First-principles data

## SbAsTe3 (Pnma), sheet, 2 layers
TASK results
ionisation energy: 4.7 eV

## Ag2TeS (Cmc21), (110) surface, 4.1 Å film
vdW-DF3-opt1 results
ionisation energy: 5.5 eV

## strontium scandium bismuth oxide Sr₂ScBiO₆ (R3̄, #148), (112̄0) facet, 8.7 Å slab
vdW-DF results
ionisation energy: 5.8 eV

## CsAcSSe (R3m, #160), (112̄0) facet, 4.5 Å slab
TASK results
ionisation energy: 4.6 eV

## ordered In₀.₄Al₀.₆As (Cm, #8), (010) facet, 8.3 Å slab
PBEsol results
ionisation energy: 5.2 eV

## Zr₂N₂S (P3̄m1, #164), (112̄0) facet, 3.6 Å slab
TPSS results
ionisation energy: 4.6 eV

## CdHgS2 (I-42d), (110) surface, 6.2 Å film
PBEsol results
ionisation energy: 5.7 eV

## ordered PbS₀.₄Se₀.₆ (Immm, #71), (100) facet, 8.5 Å slab
LDA results
ionisation energy: 4.8 eV

## CaBiS₂Br (C2/m, #12), (110) facet, 7.7 Å slab
HSE06 results
ionisation energy: 6.6 eV

## ScAgSe2 (P212121), (001) surface, 6.5 Å film
HSE06 results
ionisation energy: 6.7 eV

## magnesium zinc phosphide MgZn₂P₂ (P3̄m1, #164), (112̄0) facet, 9.8 Å slab
HISS results
ionisation energy: 5.1 eV

## PbClBr (Pnma, #62), (110) facet, 7.8 Å slab
r²SCAN+rVV10 results
ionisation energy: 7.0 eV

## rubidium hafnium telluride Rb₄HfTe₄ (I4̄2m, #121), (110) facet, 15.7 Å slab
PBEsol results
ionisation energy: 4.2 eV

## Ge₂ZrF₈ (C2/m, #12), 2D slab, number of layers: 1
HISS results
ionisation energy: 8.2 eV

## scandium gallium nitride Sc₅GaN₆ (C2/m, #12), (010) facet, 9.4 Å slab
HSEsol results
ionisation energy: 4.1 eV

## lanthanum lead iodide La₂PbI₂ (P3̄m1, #164), 2D slab, 2-layer stack
LDA results
ionisation energy: 4.7 eV

## ordered Mg₀.₅Zn₀.₅Sn₂O₃, neutral antisite Mg on the Sn sublattice (Mg_Sn) (site 3 of 4) in a sheet, cell size N_atoms = 36
HSE03 results
remark: doubtful
ionisation energy: 5.5 eV

## SrCaZnP2 (Cmc21), (100) surface, 8.2 Å film
rev-vdW-DF2 results
ionisation energy: 3.9 eV

## Zn₆S₅Te (C2, #5), (100) facet, 5.8 Å slab
r²SCAN+D3(BJ)-ATM results
ionisation energy: 5.8 eV

## alpha-MgCl₂ (R3̄m, #166), 2D slab, number of layers: 1
HSE06+D3 results
ionisation energy: 9.2 eV

## titanium tin sulfide TiSnS₄ (Imma, #74), (110) facet, 7.5 Å slab
PBEsol results
ionisation energy: 6.1 eV

## yttrium lutetium oxide YLuO₃ (R3̄, #148), (0001) facet, 5.0 Å slab
HISS results
ionisation energy: 4.5 eV

## MgZnSi2O6 (C2/c), (001) surface, 9.9 Å film
r²SCAN+rVV10 results
ionisation energy: 6.8 eV

## MgZn2S2Se (Imm2), (010) surface, 11.8 Å film
PBEsol results
ionisation energy: 5.9 eV

## Na2CrF4 (P21/c), (010) surface, 4.7 Å film
PBEsol results
ionisation energy: 3.0 eV

## Cd4ZnS5 (R3m), (11-20) surface, 4.0 Å film
HSE06 results
ionisation energy: 6.6 eV

## ordered Mg₀.₅Hg₀.₅S (R3̄m, #166), (112̄0) facet, 7.9 Å slab
r²SCAN+D3(BJ) results
ionisation energy: 6.3 eV

## YAuO2 (R-3m), (11-20) surface, 12.4 Å film
HISS results
ionisation energy: 5.3 eV

## trirutile ZnTa₂O₆, (100) facet, 7.1 Å slab
vdW-DF3-opt2 results
ionisation energy: 7.7 eV

## GaAlNAs (P222₁, #17), (110) facet, 7.1 Å slab
TM results
ionisation energy: 5.0 eV

## lead sulfide PbS₂ (Pnnm, #58), (010) facet, 10.5 Å slab
PBEsol results
ionisation energy: 4.2 eV

## Ge₃O₄ (Pbam, #55), (010) facet, 20.9 Å slab
PBEsol results
ionisation energy: 5.8 eV